At the r2SCAN+rVV10 level, perovskite BaTiO3 ((111) film at 0% biaxial strain, space group Cm, pseudocubic axes a ≤ b ≤ c) (remark: this method missed its lab check; functionals give different space groups; the cell is polar, so this may be a frozen ferroelectric's response; r2SCAN+rVV10 missed a lab check of how strain shifts anatase's soft mode) shows a Δε$_{soft}$/ε$_{ion}$ along a of 0.26, a fraction of the b-axis ionic permittivity due to the soft mode of 0.24 and a soft-mode fraction of the ionic dielectric tensor component ε$_{ion}$,cc of 0.24. According to PBEsol, BaSnO$_{3}$ (perovskite) (epitaxial (111) film, +2% in-plane biaxial strain, R$\bar{3}$c symmetry, axes a$_{pc}$ ≤ b$_{pc}$ ≤ c$_{pc}$) (remark: the same calculation in r2SCAN+rVV10 missed its lab check; functionals give different space groups; the gap is narrow, which makes responses unsure; r2SCAN+rVV10 missed a lab check of how strain shifts anatase's soft mode) has a Δε$_{soft}$/ε$_{ion}$ along a of 0.26 and a fraction of the b-axis ionic permittivity due to the soft mode of 0.26.